Simulation summary

According to r²SCAN, Zr8C4O3 [R-3m, no. 166] has an Allen-Dynes logarithmic average frequency ω_ln calculated with the r2SCAN functional of 30.0 meV, a clean-limit London penetration depth (r2SCAN) of 72 nm, a r2SCAN superconducting coherence length in the clean limit of 887 nm and a r2SCAN product λ⟨ω²⟩ of EPC constant and mean square phonon frequency of 579 meV².
According to r²SCAN, Y3Sn [P42/n, no. 86] has an E_form of -0.5 eV atom⁻¹.
According to HSEsol, Ag2ZnSnS4 [I-42m, no. 121] has an optical permittivity ε_opt of 6.20, a minimum optical phonon frequency at q = 0 of 51 cm^-1 and a maximum phonon frequency ω_max at Γ (with NAC) of 370 cm^-1.
At the r²SCAN level, stillwellite-type BaBPO5 shows a shear modulus μ of 47 GPa and a modulus of elasticity of 119 GPa.
At the r²SCAN level, Mn2BeB2(111) [Cmmm, no. 65] shows a work function of 5.0 eV.
At the r²SCAN level, ThOs4B4 [P42/n, no. 86] shows a bulk modulus B_0 of 288 GPa.
At the r²SCAN level, Li2AgGa [F-43m, no. 216] (spin-orbit: if heavy) shows an electrical resistivity of a square nanowire 8 nm wide at 300 K (r2SCAN, with any SOC correction) of 19.4 μΩ cm.
At the r²SCAN level, Ta2Ru5SiB2 [P4/mbm, no. 127] shows an average volume per atom of 12 Å3/atom.